| Crystal | Space group | System | Functional | Remark | Work function [eV] |
|---|---|---|---|---|---|
| LaTiO3(100) slab | C2/m, No. 12 | d_slab = 13.1 Å | AM05 | doubtful | 1.54 |
| HfTiTa2Ge2(100) slab | I4mm, No. 107 | d_slab = 7.6 Å | r2SCAN+SOC | - | 4.20 |
| SrMnGe | P4/nmm | (100) surface, 9.9 Å film | PBEsol | - | 3.03 |
| NbIr3(10-10) slab | P6_3/mmc, No. 194 | d_slab = 9.6 Å | rev-vdW-DF2 | - | 4.94 |
| Y2NiIn(110) slab | P4/mmm, No. 123 | d_slab = 12.0 Å | LDA | - | 3.55 |
| Ti2Co2NiSi4 | P-3m1 | (11-20) surface, 3.8 Å film | r²SCAN | - | 4.18 |
| Sc3Pd2Ni(10-10) slab | P-3m1, No. 164 | d_slab = 11.8 Å | HSE06 | - | 3.25 |
| CaY4Pt5(101) slab | P4/mmm, No. 123 | d_slab = 10.2 Å | r²SCAN | - | 3.65 |
| Au6Ag5Ge(010) slab | C2/m, No. 12 | d_slab = 4.3 Å | r²SCAN | - | 4.57 |
| Co2PtNi2 | - | slab model of the (110) surface, slab thickness of about 7 Å, surface indexed in the ordered cell | BEEF-vdW | - | 5.16 |
| VNi2Ge | - | slab model of the (010) surface, ~8 Å thick, indexed on the ordered crystal's axes, outermost Ni replaced by Co | PBEsol | - | 4.67 |
| Ca2Ir2In | P4/mbm | (100) surface, 13.7 Å film | r²SCAN | - | 2.93 |
| Pd6ZnIn5 | C2/m | (010) surface, 13.7 Å film | HSE06 | doubtful | 4.49 |
| TiAu2Al(110) slab | Fm-3m, No. 225 | d_slab = 11.3 Å | LDA | - | 4.86 |
| ZrReS4 | - | nanosheet | PBEsol | - | 5.67 |
| Co2PdNi2 | R-3m | (10-11) surface, 4.4 Å film | r²SCAN | - | 4.55 |
| L12 AgCu3(111) slab | - | d_slab = 4.3 Å | MS-B86bl | doubtful | 4.55 |
| PtCu2(001) slab | I4_1/amd, No. 141 | d_slab = 16.7 Å | r2SCAN+SOC | - | 5.25 |
| EuPdP(11-20) slab | P6_3/mmc, No. 194 | d_slab = 6.2 Å | HSE12 | doubtful | 3.81 |
| TaW3Mo8 | Immm | (001) surface, 14.2 Å film | r2SCAN+SOC | - | 3.91 |
| Ni5Al3(100) slab | Pbam, No. 55 | d_slab = 4.9 Å | r2SCAN+rVV10 | - | 4.57 |
| CaMg2Y3 | P4/mmm | (110) surface, 10.6 Å film | HSE06 | - | 3.26 |
| La4AgZn2Al(10-10) slab | R-3m, No. 166 | d_slab = 4.6 Å | r2SCAN+SOC | - | 2.77 |
| Mg6Pd2Zn(11-20) slab | P-3m1, No. 164 | d_slab = 9.2 Å | HISS | - | 3.91 |